Calculated properties

With GGA-PBEsol, we obtain for randomly placed Cu atoms on Al sites in Cu₂Al₃ in P-3m1, trigonal (6.0 defects per 100 lattice sites, i.e. 10% of the Al sublattice) an atomic RMSD from ideal lattice sites of 0.10 Å and an ε_max, largest principal strain against the volume-matched perfect crystal, in any cell, ±2 pp of 0.7 %.
With r²SCAN, we obtain for an O atom (neighbours Ga at 1.77 Å (which has 4 O), Ga at 1.78 Å (4 O); 3.11 Å from the defect) at interstitial H (charge -1; as H on metal; nearest metals Ga at 1.5 Å, In at 2.5 Å, Ga at 2.8 Å, Ga at 2.9 Å and Ga at 3.2 Å) in amorphous In-Ga-O with In:Ga = 1:5 (remark: not checked against measurements; a learned potential made the glass; usually not the lowest form at this charge; without the cell's charged background, about 0.2 eV higher per unit of positive charge; with the core hole its sign may differ) an O 1s XPS binding energy shift (initial-state approximation) referenced to the mean of all O sites in the defect-free film of -0.67 eV and an O 1s binding energy shift in the initial-state approximation, relative to the same atom without the defect of -0.48 eV.
With a mean-field microkinetic model on RPBE//rev-vdW-DF2 (worse than guessing on published processes), we obtain for thermal ALD of Rh on Rh(211) from RhCp(CO)2, then O3 (doses: 10 Pa for 2 s then 100 Pa for 10 s, with 5 s purges) (remark: this model missed its lab check; every site acts as a step edge in the model; the precursor already loosens a ligand as it lands; the model has no sink for the precursor's carbon, so any that stays limits growth; crowding rests on a rough rule; saturation is unsure, as dense layers rebuild the surface; self-limited growth; the outcome rests on a by-product's vapour pressure, which is very unsure) a net growth per cycle of rhodium at a deposition temperature of 400 °C of 2.0 atoms/nm².
Calculations on the C-S pair (CO–SO) in m-HfO₂ (charge -1, spin 1/2, on the O site with 4 Hf at a mean 2.20 Å and the O site with 3 Hf at a mean 2.08 Å, about C1 symmetry, nucleus: O with 4 Hf at 2.12 to 2.31 Å, 2.76 Å from the atom with the most spin) with DD-PBE0 on HSE06 geometries (remark: this charge is never the stable one) yield a Fermi contact hyperfine coupling a_iso of ¹⁷O of -4.87 MHz, an A_dip(¹⁷O) (A∥ = A_iso + 2A_dip) of -1.96 MHz, a ¹⁷O CQ of -0.87 MHz and a N↑ − N↓ in the atom's Voronoi cell of 0.011 electrons.
Calculations on B on Ti's site in amorphous Ti42Si8N50 (mean over sites) with PBEsol on r2SCAN geometries (remark: not checked against measurements; a learned potential made the glass; some hops differ from the host atom's; only 2 sites gave a value; sites were chosen for an easy hop of the host's atom) yield a dopant–vacancy pair binding energy, adjacent Ti vacancy, positive if attractive of 0.29 eV and an activation energy of the vacancy hop relative to that of Ti itself (difference in barriers minus vacancy binding) of -0.76 eV.
With harmonic transition-state theory on rev-vdW-DF2, we obtain for the reaction Si2H6* → SiH3SiH2* + H* on Ir(211) precovered with 12.8 F per nm² (1.09 nm² cell) (remark: this method missed its lab check on clean surfaces' barriers; the layer rearranges into a higher form than its reference, and a lower one may exist; a pose with a barely broken bond is lower; an adsorbed state may be short-lived; it may split as it lands; the barrier may be too low, as DFT didn't follow the whole path; an earlier saddle may be higher) a base-10 logarithm of the forward reaction rate constant in s⁻¹ at 200 °C of 11.4, a base-10 logarithm of the forward reaction rate constant in s⁻¹ at 300 °C of 11.7 and a base-10 logarithm of the forward reaction rate constant in s⁻¹ at 400 °C of 12.0.
Calculations on B on Ge's site next to interstitial O in zinc-blende SiGe in F-43m (an ordered alloy, charge -1, Cs symmetry, local vibrational mode: the 9th highest of 11, in a phonon gap) with r²SCAN yield a proportion of the vibrational mode's kinetic energy localised on the oxygen of the defect of 0.02.
Calculations on interstitial H in amorphous Al-Sn-Zn oxide (Al:Sn:Zn = 1:2:4) (charge 0, with H bonded to Zn at 1.72 Å, Sn at 1.95 Å, and 2.32 Å from the nearest O) with r²SCAN (remark: a learned potential made the glass) yield a net charge on H by Bader partitioning of -0.34 e.
Calculations on the reaction HCN* → CH* + N* on Si-terminated NbSi2(10-12) precovered with 2.0 N per nm² (1.53 nm² cell) with optB88-vdW//rev-vdW-DF2 (remark: the same calculation in rev-vdW-DF2 missed its lab check on clean surfaces' barriers; the surface itself rearranges; the search may have missed a lower arrangement of the layer; any barrier to entering the layer is left out) yield a saddle-point energy with respect to the gaseous reactant of -1.09 eV.
Calculations on Zr-site Au (AuZr) in monoclinic ZrO₂ in P2₁/c, monoclinic (total magnetization (μB): 0 for q = +1, 1 for q = 0) with DD-r2SCAN (remark: one charge is never the lowest (negative U); one vibration describes it poorly; from an extrapolated curve; such values missed their lab check) yield a Huang–Rhys S of the final charge state +1 after a vertical transition at the geometry of charge state 0 of 40.
Calculations on an extra Na atom in amorphous NbN (relaxed from the largest voids, mean over sites) with r²SCAN (remark: this method missed its lab check; a learned potential made the glass; the glass settled further at some sites; single hops understate the barrier to diffusion) yield a migration barrier of the lowest-energy single hop, relative to its starting site of 1.76 eV.
With optB88-vdW on rev-vdW-DF2 geometries, we obtain for an ordered monolayer of the phosphonic acid C11H23O3P (R-PO(OH)2 → RPO3H* + ½ H2, R = undec-10-enyl) on clean Pt(111) single-crystal surface (Γ = 4.28 molecules nm⁻², 2/cell) (remark: not checked against measurements; noisy by about 0.05 eV) a work function of the surface without the monolayer of 6.00 eV.